When rhombohedral PbGe<sub>3</sub>O<sub>8</sub> (R-3, #148) is calculated with MACE-MPA-0 (machine-learned potential), the E<sub>f</sub> is -1.43 eV/atom.
We ran PET-OMat-S (machine-learned potential) on trigonal CrNbWN<sub>3</sub> (P3m1, #156) (remark: not the ground state) and found that its E<sub>f</sub> is -0.61 eV/atom.